Calculated properties

DD-PBE0 predicts that monoclinic F8IO2Sb in P2_1/c (at 2 GPa) has a computed band gap of 7.2 eV.
GW (G₀W₀@PBEsol) gives trigonal Pt2S3Se3Sn in P3m1 (-1.6% biaxial strain in the (0001) plane) a computed band gap of 1.1 eV.
hybrid DFT (HSE06) predicts that cubic AgCl6Cs2Sc in Fm-3m has a computed band gap of 5.0 eV.
rVV10 gives rhombohedral HHfITe in R3m (+4.5% shear strain between [1-100] and [0001]) a computed band gap of 1.3 eV.
HLE17 gives triclinic C10H20MgO12 in P-1 (at 1.5 GPa) a computed band gap of 3.6 eV.
DFT (r2SCAN) predicts that hexagonal GeRu3Si2Ta3 in P-62m (on the lattice of Hf3Ru3GeSi2) has a computed band gap of 0.0 eV.
HSE12 predicts that orthorhombic PdSeSi in Pca2_1 (on the lattice of PdSiS) has a computed band gap of 0.9 eV.
GAM gives tetragonal MoNb3Ru2 in P4/mmm a computed band gap of 0.0 eV.
hybrid DFT (HSE06) gives HfMoW2Si4 in Pmmm a computed band gap of 0.0 eV.
HSE12s+SOC predicts that PdCoIn4 in P4/mmm (remark: doubtful: the run may have ended in a false, metastable or unconverged electronic or spin state) has a computed band gap of 0.0 eV.
DFT-PBEsol gives monoclinic Pb8S5Se3 in Cm (Cm order with 42% unlike pairs) a computed band gap of 0.2 eV.
GFN1-xTB (tight binding) predicts that trigonal carborundum (SiC) in P3m1 (-2% uniaxial strain along [1-100]) has a computed band gap of 2.1 eV. Experiment gives unstrained SiC (2H, P63mc) a band gap of 3.2 eV.
PBEsol+DMFT predicts that cubic FeHfInRh in F-43m has a computed band gap of 0.0 eV.
r2SCAN+D3(BJ) predicts that C4H12CuN2O4 in P21/c (at 2 GPa) has a computed band gap of 1.6 eV.
hybrid DFT (HSE06) predicts that Pb4Se3Te in Cmmm has a computed band gap of 0.5 eV.
hybrid DFT (HSE06) predicts that Ba3Al2O6 in I4/mmm has a computed band gap of 3.1 eV.